DFT (r2SCAN) gives BaPt$_2$ZnIn [I$\bar{4}$m2] a CIE 1976 lightness of 74, a CIELAB a* (+ red, − green) of 6, a b* (CIELAB color) of -1 and a CIE 1976 a,b chroma of 6.